Calculated properties

formula; case; method; remark; log10 of the reverse-reaction rate per second with zero-point vibrational energy correction, 125 °C; log10 of the reverse-reaction rate per second with zero-point vibrational energy correction, 400 °C
SiO2 on Si(001) (model 2); Si dangling bond (backed by three Si, a model of the Pb1 centre) near the interface, 1.1 Å into the Si from interface 2, total charge 0, reaction: Si-H → H in one of that atom's back bonds; r²SCAN + transition-state theory with a kT/h prefactor; "one path at one site in one model; the bonds that change differ from those named; an end point may not be fully relaxed; more than one step, with one saddle converged; the path dips below its end; the same calculation in HSE06 missed its lab check"; 8.3; 10.4
a Si dangling bond (backed by two Ge and one O) near the interface of HfO2/SiO2 on Si0.75Ge0.25(001) strained to Si; 0.4 Å into the Si0.75Ge0.25 from interface 4, the lower (001) face of Si0.75Ge0.25 against SiO2, total charge 0, reaction: among the atoms of Si-H + HCl, a step that breaks Si-H, O-H and Hf-Cl and forms Si-Cl and H-H; RPBE + transition-state theory with a kT/h prefactor; "one path at one site in one model; a more direct path may be much lower; the products have a lower arrangement; not checked against measurements"; 2.3; 6.9
near-interface oxygen vacancy in a-HfO₂/a-SiO₂, structural model 2; 1.2 Å into the amorphous SiO2 from interface 1, total charge 0, reaction: Si-Si + a free H atom → Si• + H-Si, or a bridge of H; r²SCAN+rVV10 + transition-state theory with a kT/h prefactor; "one path at one site in one model; not checked against measurements"; 6.3; 9.2
Ge_2O≡Ge dangling bond near the Ge(001)/GeO₂ interface; 0.9 Å into the Ge from interface 1, total charge 0, reaction: Ge-H + H2O → Ge-OH + H2; HISS + transition-state theory with a kT/h prefactor; "one path at one site in one model; an end point may not be fully relaxed; more than one step, with one saddle converged; the products have a lower arrangement; not checked against measurements"; 4.4; 8.1
regular O atom near the a-SiO₂/a-InGaZnO₄ interface (model 2); 6.4 Å into the amorphous InGaZnO4 from interface 2, total charge +1, reaction: O-H → H on another O, sought towards the channel's middle; HISS + transition-state theory with a kT/h prefactor; "one path at one site in one model; may include a change elsewhere in the stack; the products have a lower arrangement; not checked against measurements"; 6.1; 9.1
a Ga dangling bond (backed by two As and one O) near the interface of Al2O3 on Ga-terminated GaAs(001); 0.5 Å into the GaAs from interface 2, the lower cation-terminated (001) face of GaAs against Al2O3, total charge 0, reaction: Ga• + NH3 → Ga-NH2 + H; HSE06 + transition-state theory with a kT/h prefactor; "one path at one site in one model; the released atom ends up bonded, not free; not checked against measurements"; 8.0; 10.2
Si_2O≡Si dangling bond near the Si(001)/HfSiO₄ interface; 0.7 Å into the Si from interface 1, the upper (001) face of Si against HfSiO4, total charge 0, reaction: Si• + H2 → Si-H + H; r²SCAN + transition-state theory with a kT/h prefactor; "one path at one site in one model; the released atom ends up bonded, not free; the products have a lower arrangement; the same calculation in HSE06 missed its lab check"; 5.7; 8.8
threefold-coordinated Si atom bonded to two O and one Si near the interface of SiO₂ on Si₀.₇₅Ge₀.₂₅(110) strained to the in-plane lattice constant of Si; 1.4 Å into the amorphous SiO2 from interface 1, total charge 0, reaction: Si-H + HF → Si-F + H2; HISS + transition-state theory with a kT/h prefactor; "one path at one site in one model; the products have a lower arrangement; not checked against measurements"; -15.2; -3.5
undercoordinated C atom with three Si neighbours near the interface of 4H-SiC/SiO₂ on the polar faces of the 4H-SiC; 0.8 Å into the 4H-SiC from interface 2, the C face, (000-1), of 4H-SiC against SiO2, total charge +1, reaction: C-H → bare C + H in a nearby bond; r²SCAN + transition-state theory with a kT/h prefactor; "one path at one site in one model; the bonds that change differ from those named; the same calculation in HSE06 missed its lab check"; 2.7; 7.1
an O vacancy near the interface of Al2O3 on Al0.25Ga0.75N(0001); 0.8 Å into the amorphous Al2O3 from interface 1, the Ga face, (0001), of Al0.25Ga0.75N against Al2O3, total charge 0, reaction: the O vacancy + H2 → 2 H on its cations; RPBE + transition-state theory with a kT/h prefactor; "one path at one site in one model; an end point may not be fully relaxed; more than one step, with one saddle converged; the path dips below its end; the products have a lower arrangement; not checked against measurements"; 5.1; 8.5
missing O atom near the interface of a Si₄O₅N₂ film on Si(001); 4.7 Å into the amorphous Si4O5N2 from interface 1, total charge 0, reaction: among the atoms of Si-Si + H2O, a step that breaks O-H and forms Si-H; HISS + transition-state theory with a kT/h prefactor; "one path at one site in one model; a more direct path may be much lower; may include a change elsewhere in the stack; not checked against measurements"; -35.8; -15.7
Si_2O≡Si dangling bond near the Si(001)/HfO₂ interface; 0.4 Å into the Si from interface 1, the upper (001) face of Si against HfO2, total charge 0, reaction: Si• + HF → Si-F + H; r²SCAN+rVV10 + transition-state theory with a kT/h prefactor; "one path at one site in one model; the released atom ends up bonded, not free; an end point may not be fully relaxed; more than one step, with one saddle converged; not checked against measurements"; -4.6; 2.8
As dangling-bond centre with one As, one Ga and one In neighbour near the interface of Al₂O₃ and As-terminated In₀.₅Ga₀.₅As(001); 1.3 Å into the In0.5Ga0.5As from interface 1, the upper As-terminated (001) face of In0.5Ga0.5As against Al2O3, total charge +1, reaction: As-H + H in a bond of the channel → bare As + H2; HSE06 + transition-state theory with a kT/h prefactor; "one path at one site in one model; the bonds that change differ from those named; not checked against measurements"; 4.7; 8.3
near-interface N dangling bond back-bonded to two Si for Si₃N₄ on Si(001); 3.1 Å into the amorphous Si3N4 from interface 1, total charge 0, reaction: N• + H2 → N-H + H; LC-ωPBE + transition-state theory with a kT/h prefactor; "one path at one site in one model; the products have a lower arrangement; not checked against measurements"; 4.0; 7.8
V_O defect in the interface region of a-HfO₂ on a-Al₂O₃; 1.9 Å into the amorphous HfO2 from interface 1, total charge 0, reaction: the O vacancy + H2 → 2 H on its cations; HISS + transition-state theory with a kT/h prefactor; "one path at one site in one model; not checked against measurements"; -5.7; 2.2
V_O defect in the interface region of a-Al₂O₃ on a-InGaZnO₄; 0.4 Å into the amorphous Al2O3 from interface 2, total charge 0, reaction: the O vacancy + H2 → 2 H on its cations; RPBE + transition-state theory with a kT/h prefactor; "one path at one site in one model; the H2 is bound to the site; not checked against measurements"; -0.5; 5.2